Calculated properties

Compound  Symmetry  System  Method  Remark  Result
AuInSn2  P4mm  -  DFT (PBEsol)  -  elastic stiffness coefficient c33 76.71 GPa; elastic stiffness coefficient c44 16.41 GPa; Poisson's ratio from the Hill-averaged bulk and shear moduli 0.432; v_L (polycrystal) 2.824 km s⁻¹; S-wave velocity of the polycrystalline material 0.977 km s⁻¹; Debye temperature from elastic constants 116.0 K
tetragonal Zn4S3Se  P-4m2  external pressure of 8 GPa  CHGNet 0.3.0 (machine-learned potential)  -  wavenumber of the lowest-lying optical phonon at the Brillouin zone centre (negative if imaginary) 55.53 cm-1
tetragonal Mn3Sr2As2O2  I-4m2  -  DFT (r2SCAN)  without LO-TO splitting  top zone-centre optical mode 465 cm-1
monoclinic CuFe2Ca3O6  C2/m  -  DFT (r2SCAN)  -  formation energy from the elements -2.21 eV per atom